Simulation summary

Task: estimate the PBEsol result for the AgCd(11-20) surface (space group P-6m2) (10.5-Å-thick slab).
Answer: average distance from each atom to its closest neighbor 2.837 Å, slab thickness d between the centres of the outermost atoms 9.103 Å and separation of the closest pair of atoms 2.800 Å

Q: What does PBEsol give for the ScIn$_{2}$Al$_{3}$N$_{6}$(10-10) surface (space group P31m) (4.9-Å-thick slab)?
A: The average distance from each atom to its closest neighbor is 1.894 Å, the slab thickness d between the centres of the outermost atoms is 3.398 Å and the separation of the closest pair of atoms is 1.803 Å.

Q: What does PBE give for the (010) surface of HfZr2Ni3Al3 (space group Amm2) (5.9 Å film)?
A: The average distance from each atom to its closest neighbor is 2.544 Å, the slab thickness d between the centres of the outermost atoms is 4.518 Å and the separation of the closest pair of atoms is 2.441 Å.

Task: estimate the PBE+D3(BJ) result for a sheet of WMoS4 (space group Cm) (2 layers).
Answer: average distance from each atom to its closest neighbor 2.403 Å, distance between the outermost atomic planes 9.197 Å and average interlayer spacing 6.045 Å

Q: What does PBE+D3(BJ) give for a free-standing 2D crystal of ZrSnS$_{2}$Se$_{2}$ (space group Pm) (number of layers: 1)?
A: The average distance from each atom to its closest neighbor is 2.584 Å, the distance between the outermost atomic planes is 3.140 Å, the lattice parameter along the a axis is 3.674 Å and the unit-cell edge length b is 6.591 Å.

Task: estimate the PBE result for the VCoSi(100) surface (space group Pnma) (8.9-Å-thick slab).
Answer: average distance from each atom to its closest neighbor 2.332 Å, slab thickness d between the centres of the outermost atoms 8.707 Å and separation of the closest pair of atoms 2.243 Å

Q: What does PBEsol give for the alpha-lithium nitride(11-20) surface (12.6-Å-thick slab)?
A: The average distance from each atom to its closest neighbor is 1.947 Å, the slab thickness d between the centres of the outermost atoms is 11.04 Å and the separation of the closest pair of atoms is 1.877 Å.

Q: What does PBE+D3(BJ) give for a free-standing 2D crystal of ordered Sn$_{0.5}$Ge$_{0.5}$SSe (space group Pm) (number of layers: 1)?
A: The average distance from each atom to its closest neighbor is 2.520 Å, the distance between the outermost atomic planes is 3.031 Å, the lattice parameter along the a axis is 3.625 Å and the unit-cell edge length b is 6.283 Å.

Q: What does PBEsol give for the (001) surface of Li2PtF6 (space group P42/mnm) (4.6 Å film)?
A: The average distance from each atom to its closest neighbor is 1.923 Å, the slab thickness d between the centres of the outermost atoms is 2.869 Å and the separation of the closest pair of atoms is 1.893 Å.

Q: What does PBE give for the Ti$_{2}$ZnSi(110) surface (space group Pmmm) (4.5-Å-thick slab)?
A: The average distance from each atom to its closest neighbor is 2.638 Å, the slab thickness d between the centres of the outermost atoms is 2.949 Å and the separation of the closest pair of atoms is 2.554 Å.

Task: estimate the PBEsol result for the (001) surface of rock-salt SrO (space group Fm-3m) (15.4 Å film).
Answer: average distance from each atom to its closest neighbor 2.512 Å, slab thickness d between the centres of the outermost atoms 12.78 Å and separation of the closest pair of atoms 2.474 Å

Q: What does PBEsol give for the ordered Ga$_{0.6}$Al$_{0.4}$Sb(100) surface (space group Imm2) (4.3-Å-thick slab)?
A: The average distance from each atom to its closest neighbor is 2.610 Å, the slab thickness d between the centres of the outermost atoms is 2.777 Å and the separation of the closest pair of atoms is 2.600 Å.

Task: estimate the PBEsol result for the L12 Au$_{3}$Ni(111) surface (6.9-Å-thick slab).
Answer: average distance from each atom to its closest neighbor 2.742 Å, slab thickness d between the centres of the outermost atoms 4.673 Å and separation of the closest pair of atoms 2.690 Å

Task: estimate the PBEsol result for the bcc iron(001) surface (space group Im-3m) (9.8-Å-thick slab).
Answer: average distance from each atom to its closest neighbor 2.416 Å and separation of the closest pair of atoms 2.412 Å

Q: What does PBE give for the Co$_{2}$NiAl(100) surface (space group I4/mmm) (5.3-Å-thick slab)?
A: The average distance from each atom to its closest neighbor is 2.470 Å, the slab thickness d between the centres of the outermost atoms is 3.643 Å and the separation of the closest pair of atoms is 2.449 Å.

Task: estimate the PBE result for the B2 HfRu(110) surface (9.2-Å-thick slab).
Answer: average distance from each atom to its closest neighbor 2.732 Å, slab thickness d between the centres of the outermost atoms 6.855 Å and separation of the closest pair of atoms 2.671 Å

Task: estimate the PBE result for the (11-20) surface of BeHg2Zn2Te5 (space group R3m) (4.4 Å film).
Answer: average distance from each atom to its closest neighbor 2.592 Å, slab thickness d between the centres of the outermost atoms 3.109 Å and separation of the closest pair of atoms 2.364 Å

Task: estimate the PBEsol result for the Co$_{2}$ZrSi$_{2}$(100) surface (space group I4/mmm) (3.7-Å-thick slab).
Answer: average distance from each atom to its closest neighbor 2.309 Å, slab thickness d between the centres of the outermost atoms 2.457 Å and separation of the closest pair of atoms 2.213 Å

Task: estimate the PBE result for the Ti$_{3}$NbAl$_{2}$C$_{2}$(11-20) surface (space group P3m1) (4.6-Å-thick slab).
Answer: average distance from each atom to its closest neighbor 2.223 Å, slab thickness d between the centres of the outermost atoms 3.005 Å and separation of the closest pair of atoms 2.013 Å

Q: What does PBE give for the ordered W$_{0.5}$Mo$_{0.5}$GeSi(110) surface (space group P4mm) (9.3-Å-thick slab)?
A: The average distance from each atom to its closest neighbor is 2.565 Å, the slab thickness d between the centres of the outermost atoms is 7.348 Å and the separation of the closest pair of atoms is 2.513 Å.

Task: estimate the PBE+D3(BJ) result for a sheet of BiSbS3 (space group R3m) (3 layers).
Answer: average distance from each atom to its closest neighbor 2.734 Å, distance between the outermost atomic planes 24.85 Å and average interlayer spacing 9.144 Å

Q: What does PBE give for the Ti$_{2}$CSi(100) surface (space group P2$_{1}$/m) (14.0-Å-thick slab)?
A: The average distance from each atom to its closest neighbor is 2.199 Å, the slab thickness d between the centres of the outermost atoms is 12.22 Å and the separation of the closest pair of atoms is 2.069 Å.

Q: What does PBEsol give for the marcasite iron ditelluride(001) surface (11.5-Å-thick slab) (remark: doubtful)?
A: The average distance from each atom to its closest neighbor is 2.445 Å, the slab thickness d between the centres of the outermost atoms is 9.657 Å and the separation of the closest pair of atoms is 2.374 Å.

Task: estimate the PBE result for the NiCu$_{2}$(100) surface (space group C2/m) (3.8-Å-thick slab).
Answer: average distance from each atom to its closest neighbor 2.414 Å, slab thickness d between the centres of the outermost atoms 2.172 Å and separation of the closest pair of atoms 2.271 Å

Task: estimate the PBEsol result for a (110)-oriented surface of InP (indium phosphide) (22.8-Å-thick slab).
Answer: average distance from each atom to its closest neighbor 2.534 Å, slab thickness d between the centres of the outermost atoms 21.25 Å and separation of the closest pair of atoms 2.510 Å

Q: What does PBEsol give for the (11-20) surface of Y2CoAgBi2 (space group R3m) (9.3 Å film)?
A: The average distance from each atom to its closest neighbor is 2.696 Å, the slab thickness d between the centres of the outermost atoms is 7.748 Å and the separation of the closest pair of atoms is 2.534 Å.

Q: What does PBE give for the (110) surface of SrCa (space group P4/mmm) (14.4 Å film)?
A: The average distance from each atom to its closest neighbor is 4.012 Å, the slab thickness d between the centres of the outermost atoms is 11.77 Å and the separation of the closest pair of atoms is 3.930 Å.

Task: estimate the PBEsol result for the HfMoSi(001) surface (space group Pnma) (8.1-Å-thick slab).
Answer: average distance from each atom to its closest neighbor 2.561 Å, slab thickness d between the centres of the outermost atoms 6.450 Å and separation of the closest pair of atoms 2.479 Å

Task: estimate the PBEsol result for the Sc$_{2}$AlN$_{3}$(010) surface (space group C2/c) (4.6-Å-thick slab).
Answer: average distance from each atom to its closest neighbor 2.056 Å, slab thickness d between the centres of the outermost atoms 3.203 Å and separation of the closest pair of atoms 1.986 Å

Q: What does PBE+D3(BJ) give for a free-standing 2D crystal of W$_{2}$MoS$_{3}$Se$_{3}$ (space group Cm) (2L)?
A: The average distance from each atom to its closest neighbor is 2.444 Å, the distance between the outermost atomic planes is 9.688 Å and the average interlayer spacing is 6.250 Å.

Task: estimate the r2SCAN result for the (11-20) surface of KYS2 (space group R-3m) (8.1 Å film).
Answer: average distance from each atom to its closest neighbor 2.761 Å, slab thickness d between the centres of the outermost atoms 6.413 Å and separation of the closest pair of atoms 2.587 Å

Task: estimate the PBEsol result for the D019 yttrium trialuminide(0001) surface (space group P6$_{3}$/mmc) (4.6-Å-thick slab).
Answer: average distance from each atom to its closest neighbor 2.752 Å, slab thickness d between the centres of the outermost atoms 2.337 Å and separation of the closest pair of atoms 2.696 Å